DFT results

When a C atom (in C2H5Cl3Ta; bonded to 3 H and C) of the adsorbed product of the step O-TaCl4* + BEt3 → O-TaEtCl3* + BEt2Cl (earlier: TaCl5 binds at O-H and loses Cl as HCl) on OH-terminated α-cristobalite SiO2(101) bearing 4.9 single Si–OH groups per square nanometer (adsorbed at a surface density of 0.61 × 10¹⁴ per cm²) is calculated with r²SCAN+rVV10 (remark: the product may have lower forms), the interatomic distance between bonded C and H atoms is 1.09 angstrom, the length of the C–C bond is 1.53 angstrom and the z coordinate relative to the highest non-hydrogen atom of the slab without adsorbate is 2.1 angstrom.